Simulation summary

HSE06 gives the La$_\text{Hf}$–W$_\text{Hf}$ complex in baddeleyite-type HfO$_{2}$ (charge -1, spin 1, about C1 symmetry, nucleus: Hf with 7 O at 2.04 to 2.24 Å, 3.49 Å from the atom with the most spin) a spin-up minus spin-down electron count in the atom's Voronoi cell of 0.003 electrons and a d-projected spin magnetization within the atom's PAW sphere of 0.003 electrons. r²SCAN on HSE06 geometries predicts that the Cu$_\text{Si}$ defect in 3C-SiC in F-43m, No. 216 (3C polytype, charge -1, spin 1, about C3v symmetry, nucleus: Si with 4 C at 1.84 to 1.90 Å, 3.13 Å from the atom with the most spin, mean of 3 alike) has a spin-up minus spin-down electron count in the atom's Voronoi cell of 0.001 electrons. r²SCAN on HSE06 geometries predicts that Zn on Y's site in cubic Y2O3 in Ia-3 (charge 0, spin 1/2, on the Y site with 6 O at a mean 2.28 Å, about C1 symmetry, nucleus: Y with 6 O at 2.22 to 2.33 Å, 2.33 Å from the atom with the most spin) (remark: a lower, rearranged state exists) has a spin-up minus spin-down electron count in the atom's Voronoi cell of -0.008 electrons. DD-PBE0 on HSE06 geometries predicts that the Au$_\text{Si}$–Sb$_\text{Si}$ complex in Si (charge +1, spin 1/2, about Cs symmetry, nucleus: Si with 3 Si at 2.31 to 2.40 Å and 1 Au at 2.41 Å, 4.02 Å from the atom with the most spin, mean of 2 alike) (remark: the ground state is unsure) has a spin-up minus spin-down electron count in the atom's Voronoi cell of 0.053 electrons.